Crystal, Space group, Case, Functional, Remark, ¹³⁹La isotropic hyperfine coupling constant [MHz], Anisotropic HF constant b of ¹³⁹La (defined by A∥ = a + 2b) [MHz]
hexagonal La2O3, P-3m1, "Mn substitutional on La, charge -1, spin 5/2, about C3v symmetry, nucleus: La with 7 O at 2.35 to 2.81 Å, 5.52 Å from the atom with the most spin", PBEsol on HSE06 geometries, hardly checked against measurements for such a metal; the isotropic part lacks core polarization, 1.04, 0.24